DFT results

Calculations on polar o-ZrO2 with 12.5% of the cations replaced by Al and 3.12% of the O sites left vacant as compensation (biaxially strained (-2%) (001) film, single Zr28Al4O62 SQS, coherent polarization reversal through the tetragonal structure) with HSE06 on r²SCAN+rVV10 geometries (remark: not checked against measurements; the polar phase is strongly distorted; the reversed state isn't stable) yield a barrier for reaching the tetragonal structure of 8.6 meV per formula unit.
With RPBE//rev-vdW-DF2, we obtain for the reaction Rh(acac)(cod)* → Rh(acac)* + cod* on Rh(111) precovered with 4.5 C2H5 per nm² (1.57 nm² cell, acac: acetylacetonate, cod: 1,5-cyclooctadiene) (remark: the clean surface's value is doubtful; it binds differently on the clean surface) a transition-state destabilization relative to the clean surface, both energies referenced to the gas (positive = less stable) of 2.20 eV.
Calculations on a single Nb adatom on W(211) with DFT-PBEsol yield a nearest-neighbor W distance at the saddle point of the minimum-barrier hop of 2.46 Å, a saddle-point height over the outermost atom of the clean surface, lowest-energy hopping path of 1.18 Å, a q_Bader at the saddle point of the easiest hop of 0.36 e and a magnitude of the adatom's Hirshfeld spin moment at the transition state of the lowest-barrier hop of 0.00 μ_B.
Calculations on F_i-V_Si in zinc blende SiGe (ordered-alloy cell, N↑ − N↓ equivalent to 1 μB with defect charge 0 and 2 μB with defect charge -1) with DFT-r2SCAN (remark: the same atoms are lower as another defect; the spin is unsure; from an extrapolated curve; such values missed their lab check) yield a relaxation energy in charge state 0, from the equilibrium geometry of charge state -1 of 0.08 eV and a Huang–Rhys factor for lattice relaxation after the charge-state change -1 → 0, evaluated in charge state 0 of 6.3.
Calculations on the reaction OH* + H* → O* + H2(g) (elimination from an adsorbed fragment; the group's H leaves with the other site's H, and its O atom bonds to that site) at two bonded surface atoms (Al-OH and N-H) on otherwise clean AlN(10-10) (1.23 nm² cell) with transition-state theory on RPBE//r²SCAN+rVV10 (remark: not checked against measurements; its electronic state is in doubt) yield a log10 of the barrier-crossing rate constant (k in s⁻¹) at 1100 °C of -3.7, a log10 of the barrier-crossing rate constant (k in s⁻¹) at 1350 °C of -1.2 and a log10 of the barrier-crossing rate constant (k in s⁻¹) at 1600 °C of 0.7.
Calculations on Ta_Ga in zinc blende GaP (M_tot = 2 μ_B at q = 0, M_tot = 1 μ_B at q = -1) with DFT-r2SCAN (remark: the spin is unsure) yield a total mass-weighted distortion ΔQ (0/-1) of 0.91 amu^½ Å and a ΔR_max between charge states 0 and -1 of 0.05 Å.
With DFT-r2SCAN, we obtain for a Zn atom (bonded to 4 O at 1.90 to 2.03 Å) (the lower in coupling of 2 such) in non-crystalline Ga-Zn oxide of metal composition Ga:Zn = 1:5 (undefected host, quenched structure no. 4) (remark: such values missed their lab check; a learned potential made the glass; the sign means little, as η is near 1) a ⁶⁷Zn C_Q of -21.9 MHz and a quadrupolar asymmetry parameter η_Q of 0.91.
Calculations on a Ga atom (with a share of the trapped electrons; neighbours O at 1.87, 1.92 and 1.93 Å; nearest metal Ga at 2.64 Å; 1.58 Å from the defect) at an O vacancy (charge 0; the missing O was bonded to 3 Ga; nearest metals Ga at 1.6 Å, Ga at 1.7 Å, Ga at 2.4 Å, Zn at 3.0 Å and Zn at 3.4 Å) in amorphous Ga-Zn oxide (Ga:Zn = 1:1) with HSE06 on r²SCAN geometries (remark: such values missed their lab check; a learned potential made the glass) yield a ⁷¹Ga quadrupole coupling constant (C_Q) of -14.5 MHz and a quadrupolar asymmetry parameter η_Q of 0.61.
Calculations on cleavage fracture on (10-11) planes in Bi [R-3m, #166] (A7 lattice, split between adjacent planes of atoms spaced 2.01 Å apart) with RPBE on rescaled r²SCAN geometries (remark: not checked against measurements) yield a sum of the unrelaxed surface energies of the two cleavage faces (γ_1 + γ_2) of 0.902 J m-2 and a critical stress σ_c for rigid cleavage, estimated at the r²SCAN peak-stress opening of 5.28 GPa.
Calculations on V_O with 2 N substituting for 2 adjacent O, near the amorphous HfO2/amorphous In2O3 interface (in the amorphous In2O3, 2.4 Å away from interface 1) with HISS (remark: one site in one model; shallow levels aren't counted; the defect moves or rebonds away from this site; includes a wider rearrangement of the stack; a more oxidized form may be more stable) yield a stable charge state at the a-In2O3 VBM of 6 e.
With BEEF-vdW on rev-vdW-DF2 geometries, we obtain for an ordered monolayer of the phosphonic acid C4H11O3P (R-PO(OH)2 → RPO3H* + ½ H2, R = butyl) on bare CoSi2(111), ending in a Si-Co-Si trilayer (surface density 3.28 molecules per nm², 2 in each cell) (remark: not checked against measurements) a bare-surface work function Φ_0 of 5.37 eV.
With ωB97X-D3(BJ), we obtain for the pre-reaction complex of the gas-phase protonolysis MoO2F2 + (CH3)2NNH2 → MoO2(CH3N(CH3)NH)F + HF (multiplicity: singlet) a r(Mo–F) of the scissile bond of 1.91 Å, a Mo-F Mayer bond order (bond broken by the reaction) of 0.68, a r(H–N) of the scissile bond of 1.02 Å, a H-N Mayer bond order (bond broken by the reaction) of 0.97, a r_Mo–N (bond formed during the reaction) of 2.30 Å and a Mayer bond order (MBO) of the Mo–N bond created during the reaction of 0.44.
Calculations on an O atom (bonded to 2 In and 1 Zn at 1.86 to 2.09 Å) in non-crystalline In-Zn oxide of metal composition In:Zn = 2:1 (undefected host, quenched structure no. 7) with DFT-r2SCAN (remark: such values missed their lab check; a learned potential made the glass) yield an oxygen-17 quadrupolar coupling C_Q of 4.71 MHz and a quadrupolar asymmetry parameter η_Q of 0.20.
Calculations on an In atom (with a share of the trapped electrons; neighbours O at 2.12, 2.13, 2.19 and 2.38 Å; nearest metal In at 2.77 Å; 4.03 Å from the defect) at interstitial H (charge -1; as a hydroxyl; nearest metals In at 2.7 Å, In at 2.8 Å, In at 2.9 Å, In at 3.2 Å and In at 3.7 Å) in am-In2O3 with DFT-r2SCAN (remark: a learned potential made the glass; metals trap two of the electrons, and in HSE06 such forms are almost never as stable as charge +1) yield a Δn_s in the atomic sphere relative to the same atom without the defect of 0.10.
With DD-PBE0 on HSE06 geometries, we obtain for H_i-Ca_Y in bixbyite Y2O3 (charge -1, spin 1/2, on the Y site with 6 O at a mean 2.28 Å, about C1 symmetry, nucleus: Ca with 6 O at 2.36 to 2.38 Å, part of the defect, 4.15 Å from the atom with the most spin) (remark: this charge is never the stable one; the isotropic part lacks core polarization) an isotropic hyperfine coupling constant a_iso of ⁴³Ca of -2.44 MHz and an anisotropic ⁴³Ca hyperfine constant b (A∥ = a + 2b) of -0.50 MHz.
Calculations on the removal of one surface atom as Si(g) on initially bare 4H-SiC(11-20), after adsorbing 22.4 O per nm² (1.07 nm² cell) with HSE06//r²SCAN+rVV10 (remark: not checked against measurements; a lower structure may exist; a rebuilt layer, which a real surface needn't reach; an upper bound) yield a removal energy at the easiest site found, with any ligands taken from the surface of 10.54 eV.
With HSE06 on r²SCAN geometries, we obtain for In on Ge's site at the 90° Shockley partial in Ge [Fd-3m] (Burgers vector 1/6⟨112⟩, line along ⟨110⟩, glide plane (111), core structure: glide set, with the double-period reconstruction, one defect per 16.1 Å of line) (remark: not checked against measurements; an electronic state is unsure) a lowest-formation-energy charge state in the dislocation core, E_F at midgap of -1 e and a most stable charge state in the bulk with the Fermi level at mid-gap of -1 e.
Calculations on surface Si3H8 splitting into SiH3SiH2 and SiH3, all adsorbed, on Co/Si-terminated CoSi(100) precovered with 8.5 Cl per nm² (surface cell area 1.17 nm²) with rev-vdW-DF2 (remark: this method missed its lab check on clean surfaces' barriers; the surface itself rearranges; it may split as it lands; no saddle, and the path may rise further) yield an energy of the highest point on the proposed path relative to the adsorbed reactant of 2.71 eV.
Calculations on the removal of one surface atom as Si(g) on N adsorbed on clean Si(100)-p(2×2) with tilted dimers, 13.5 atoms/nm² (1.18 nm² surface cell) with rev-vdW-DF2//r²SCAN+rVV10 (remark: not checked against measurements; a rebuilt layer, which a real surface needn't reach; an upper bound) yield a removal energy at the easiest site found, with any ligands taken from the surface of 5.39 eV.
Calculations on an O atom (neighbours Ga at 1.79 Å (which has 4 O), In at 2.13 Å (5 O), In at 2.17 Å (4 O); 2.68 Å from the defect) at an O vacancy (charge 0; the missing O was bonded to 1 In, 2 Ga and 1 Zn; nearest metals Ga at 1.5 Å, In at 1.9 Å, Zn at 2.0 Å, Ga at 2.4 Å and In at 3.2 Å) in amorphous In-Ga-Zn-O (In:Ga:Zn = 2:1:3) (spectral broadening 1 eV, measured ZnO peak used as the energy calibration standard) with LAK with a full core hole on r²SCAN geometries (remark: such values missed their lab check; a learned potential made the glass) yield an oxygen K-edge XAS onset (0.25 Mb cross-section threshold) of 531.50 eV, an absorption-weighted mean photon energy ⟨E⟩ at the O K edge from 528 to 548 eV of 538.48 eV, an energy of the 1st of 4 peaks in the oxygen K-edge X-ray absorption spectrum of 533.0 eV, an O K-edge XAS peak position (peak 2 of 4) of 536.0 eV, a photon energy at the 3rd of 4 O K-edge absorption maxima of 538.0 eV and a photon energy of the 4th of 4 absorption maxima at the oxygen K edge of 541.8 eV.
With DFT-PBEsol, we obtain for Pca2₁ Hf0.5Zr0.5O2 with Sc on 12.5% and Mo on 6.25% of the cation sites (zero pressure, one Hf13Zr13Sc4Mo2O64 SQS) (remark: not checked against measurements) a unit-cell edge length a of 5.244 Å, a b-axis length of 5.019 Å and a cell length c of 5.046 Å.
Calculations on an O atom (bonded to 3 Al at 1.75 to 1.87 Å; 3.7 Å from the defect's centre; 1.7 Å into the amorphous Al2O3 from the interface) at an O vacancy (charge 0; 3.0 Å into the amorphous Al2O3 from the interface) in a stack of a-ZrO2 on a-Al2O3 with DFT-HSE06 (remark: one small model of the interface) yield a q_IAO(O) in the ground state of -0.91 e.
Calculations on H trapped at a vacancy of Si in TaSi2 [P6222] (H next to 2 Ta and 2 Si) with DFT-r2SCAN (remark: rough, from a coarse k-mesh) yield a V_rel of -0.8 Å^3.
Calculations on a Zn atom (bonded to 4 O and 1 H; to 5 O without the defect; 1.89 Å from the defect) at an O vacancy holding one H (charge +1; as H on metal; the missing O was bonded to 1 Ga and 3 Zn; nearest metals Ga at 1.8 Å, Zn at 2.1 Å, Zn at 2.4 Å, Zn at 2.5 Å and In at 3.2 Å) in amorphous In-Ga-Zn oxide (In:Ga:Zn = 3:2:1) with DFT-r2SCAN (remark: not checked against measurements; a learned potential made the glass; without the cell's charged background, about 0.2 eV higher per unit of positive charge; with the core hole its sign may differ) yield an initial-state Zn 1s core-level binding energy shift relative to the Zn average in the defect-free film of 0.24 eV and a Zn 1s binding energy shift without final-state effects, relative to the same atom in the absence of the defect of 0.73 eV.